Calculated properties

r2SCAN gives Cs2CdFe(CN)6 (space group Fm-3m, cubic) a volume of 19.2 Å³/atom.
HSE06 gives GeSiSe3 (space group C2/m) a theoretical band gap of 1.42 eV.
HSE06 gives aluminate sodalite Ca4Al6O12Te a theoretical band gap of 4.19 eV.
an optimally tuned hybrid with spin-orbit coupling gives ordered CdTe0.25Se0.75 (space group P-43m, cubic) a theoretical band gap of 1.63 eV.